DFT results

- 2H-tungsten diselenide, P$_\text{Se}$-N$_\text{Se}$ complex, 2H polytype, at the measured lattice, charge 0, atom: W with 1 N at 1.98 Å, 1 P at 2.43 Å and 4 Se at 2.55 to 2.58 Å, 2.0 Å from the defect: HSE06 ΔSCF on r²SCAN geometries (remark: such values missed their lab check, which had only other elements) W 4f BE shift vs. pristine crystal 0.05 eV